First-principles data

Within one-shot HSE06 on r²SCAN+rVV10 orbitals and geometries, a free-standing (001) film of 8 cation layers cut from tetragonal (P42/nmc) Hf0.5Zr0.5O2 (indexed on a 3.6 × 3.6 × 5.2 Å cell, Hf and Zr in alternate planes, with 2 H2O taken up on each face per 26 Å² cell) (remark: this method missed its lab check; it may have no barrier to the lower form; sensitive to the arrangement of H; only metastable; the k-mesh can miss a band edge) is found to have an E$_{vac}$ − E$_{VBM}$(bulk) on the side with the higher vacuum level of 6.94 eV and a bulk-referenced ionization potential on the side with the lower vacuum level of 6.12 eV.